Crystal  Symmetry  System  Theory  Result
tetragonal Nb₂CoOsSn₂(110) surface  I-42d  -  DFT (r2SCAN)  work function 4.3 eV
Li2Ni31O32  R-3m  -  DFT (r2SCAN)  theoretical band gap 2.1 eV
trigonal Sc₆Ta₃C₈Br  P-31m  -  DFT (r2SCAN)  energy of formation -0.8 eV/atom
Hf3Zr3W4N6S8Br4F2  P3  -  DFT (r2SCAN)  shear modulus 19 GPa; Young's modulus 49 GPa
monoclinic thallium(I) metaphosphate (TlPO₃)  P2₁/c  -  hybrid DFT (HSE06)  volume 18 Å³/atom
orthorhombic cadmium hydroxide fluoride (Cd(OH)F)  Pnma  -  r²SCAN+rVV10  energy of formation -1.7 eV/atom
La2BC  P21/m  (001) surface  DFT (r2SCAN)  work function 2.8 eV
InMo3O6  P1  -  DFT (r2SCAN)  largest atomic moment 0.50 μB; magnetisation 0.00 T; lead of parallel spins over the best other order -1.9 meV per magnetic atom